First-principles data

formula, symmetry, case, theory, result
rhombohedral CdPb3S2Se2, R3m, -1.5% uniaxial deformation along [11-20], DFT-PBEsol, calculated band gap 0.33 eV
tetragonal ordered Sn0.3Si0.7, I-4m2, -, DFT (LDA), V/N 23.5 Å³ per atom